DFT results

Calculations on Hf(NMe2)4 adsorbed on bare monoclinic ZrO2(-111) (molecularly adsorbed at 0.75 per nm²) with RPA@PBEsol//r2SCAN+rVV10 (remark: not checked against measurements) yield an E_slab+ads − E_slab − E_ads,free of -3.42 eV.